First-principles data

AlInMgO₄ (space group #160), +2.4% uniaxial strain along [0001] by DFT-PBEsol → mean transverse strain -0.681 %
AlAs₅Ga₅P (space group #156), +1.5% uniaxial strain along [1-100] by DFT-PBE → mean transverse strain -0.307 %
ordered Hf₀.₅Ti₀.₅N (space group #156), -1% uniaxial strain along [1-100] by DFT-PBEsol → mean transverse strain 0.253 %
NaSe₂Yb (space group #166), -2% uniaxial strain along [1-100] by DFT-PBE → mean transverse strain 0.501 %
GaN₃Sc₂ (space group #139), -3.6% uniaxial strain along [001] by DFT-PBEsol → mean transverse strain 1.162 %
Co₂HfSi₂ (space group #139), +2.4% uniaxial strain along [001] by DFT-PBEsol → mean transverse strain -0.652 %
O₆Pb₂RuTa (space group #123), +1% uniaxial strain along [001] by DFT-PBEsol → mean transverse strain -0.201 %
RuCuAl4 (space group I422), +0.5% uniaxial strain along [110] by DFT-PBE → mean transverse strain -0.154 %
KNbS₃ (space group #160), +0.75% uniaxial strain along [0001] by DFT-PBE → mean transverse strain -0.164 %
Al₂As₃In (space group #156), +2.4% uniaxial strain along [0001] by DFT-PBEsol → mean transverse strain -0.508 %
InO₃Sc (space group #155), +0.5% uniaxial strain along [1-100] by DFT-PBEsol → mean transverse strain -0.177 %
thallium pyrovanadate (Tl₄V₂O₇) (space group #164), -1% uniaxial strain along [1-100] by DFT-PBE → mean transverse strain 0.456 %
AlB₅N₆ (space group #189), -1.5% uniaxial strain along [1-100] by r2SCAN+D3(BJ) → mean transverse strain 0.248 %
ordered In₀.₅GaAl₀.₅O₃ (space group #146), +1.5% uniaxial strain along [0001] by DFT-PBEsol → mean transverse strain -0.321 %
ordered In₀.₅Ga₀.₅P₀.₅Sb₀.₅ (space group #160), +0.75% uniaxial strain along [0001] by DFT-PBEsol → mean transverse strain -0.216 %
Ir₁₁Ni (space group #187), +2.4% uniaxial strain along [1-100] by DFT-PBE → mean transverse strain -0.611 %